1. SC16 GaAs [Pa-3], substitutional Ge impurity at the As site, 1/16 substitution: r2SCAN calculated energy of the lowest unoccupied state relative to the highest occupied state 0.000 eV
2. Y<sub>2</sub>CS [R-3m], substitutional Si impurity at the C site, 1/7 substitution: HSE06 calculated energy of the lowest unoccupied state relative to the highest occupied state 0.194 eV
3. Zn2Sn2NAs3 [C2], Hg substituting for Zn, 1 in 8: r2SCAN calculated energy of the lowest unoccupied state relative to the highest occupied state 0.016 eV
4. ZrS<sub>3</sub> [P2<sub>1</sub>/m], substitutional Ag impurity at the Zr site, 12.5% Ag substitution: HSE06+D3(BJ) calculated energy of the lowest unoccupied state relative to the highest occupied state 0.556 eV, total magnetic moment per cell 1 μ_B, largest on-site spin moment 0.178 μ_B